Calculated properties

Compound & Symmetry & Case & Theory & Remark & Substitution energy [eV] \\
\hline
Si$_2$GeSn & R3m & point defect Ga$_{\mathrm{Sn}}$, 1 in 7 & r²SCAN & doubtful & -0.26 \\